| Formula | Symmetry | System | Method | Result |
|---|---|---|---|---|
| ordered AlAs0.5Sb0.5 | R3m, rhombohedral | +3% uniaxial deformation along [11-20], cell otherwise fixed | PBE | mean nearest-neighbour distance 2.554 Å; shortest bond length from Al to its first coordination sphere 2.500 Å; maximum first-shell Al–neighbour separation r_max 2.704 Å |
| Cd2MnSeTe2 | Imm2 | -3% biaxial strain in the (001) plane, other dimensions held | PBEsol | mean nearest-neighbour distance 2.616 Å; shortest bond length from Mn to its first coordination sphere 2.475 Å; maximum first-shell Mn–neighbour separation r_max 2.644 Å |
| ordered Ta0.5Nb0.5As0.5P0.5 | Imm2, orthorhombic | (001) in-plane biaxial strain of +1.5%, no out-of-plane cell relaxation | r2SCAN | mean nearest-neighbour distance 2.580 Å; shortest bond length from Nb to its first coordination sphere 2.598 Å; maximum first-shell Nb–neighbour separation r_max 2.641 Å |
| Si2P2O | Cmc2_1, orthorhombic | (001) in-plane biaxial strain of +2%, no out-of-plane cell relaxation | PBE | mean nearest-neighbour distance 1.914 Å; shortest bond length from O to its first coordination sphere 1.688 Å; maximum first-shell O–neighbour separation r_max 1.688 Å |